Calculations on the (010) orthorhombic WTiB$_{2}$ surface (space group Pmc2$_{1}$) (thickness t = 13.4 Å) with rev-vdW-DF2 yield a density of states within about 0.2 eV of the Fermi level of 0.397 states/eV per atom.